- splitting of the silicon–nitrogen bond of Si(OH)₂-NH in the Si(OH)₂NH(SiH₂NH)₃ ring, a molecular model of silicon nitride, on reaction with HF₂⁻ in water, 3 further explicit waters, etchant at 1 mol/L, associative path: ωB97M-V/C-PCM//B3LYP-D4 (remark: this method missed its lab check) Gibbs energy of the product complex relative to the separated reactants (25 °C) -24.3 kJ/mol